Formula & Symmetry & System & Functional & Result \\
\hline
WTe2 & P63/mmc & temperature: 300 & r2SCAN+rVV10 & lattice thermal conductivity along the c axis at 300 K (BTE, r2SCAN) 2.34 W/(m·K) \\
O$_2$F$_2$ & C2 & - & PBE0 & theoretical VBM–CBM gap 7.33 eV \\